First-principles data

Ba3In2O5F2 (I4/mmm) by GW (G0W0 from r²SCAN) -> calculated band gap 3.9 eV
UIBr₂ (Cmcm) by HSE06 -> calculated band gap 1.7 eV